First-principles data

* reaction Ru(acac)2(CO)₂* → Ru(acac)2(CO)* + CO* on Ru(101̄5) precovered with 5.9 Si per nm², 1.69 nm² cell, acac: acetylacetonate: harmonic transition-state theory on RPBE//rev-vdW-DF2 (remark: may be too fast, as any rise to the separated fragments isn't counted) log10 of the reaction probability per collision from the gas (300 °C) -15.4
* elementary step Mo((CH₃)₃CN)2Cl₂* → Mo(CH₃C(CH₂)(CH₃)N)((CH₃)₃CN)Cl₂* + H* on an Si-precovered (11.4 nm⁻²) Mo(110) slab, 1.75 nm² cell: harmonic transition-state theory on RPBE//rev-vdW-DF2 (remark: the surface itself rearranges; may be too fast, as any rise to the separated fragments isn't counted) log10 of the reaction probability per collision from the gas (300 °C) -26.6
* HCOOH* dissociation to COOH* and H* on Ir(211) with 1.6 preadsorbed methylcyclopentadienyl groups per nm², 1.82 nm² cell: harmonic transition-state theory on RPBE//rev-vdW-DF2 (remark: any barrier to entering the layer is left out) log10 of the reaction probability per collision from the gas (300 °C, if the layer doesn't block it) -2.8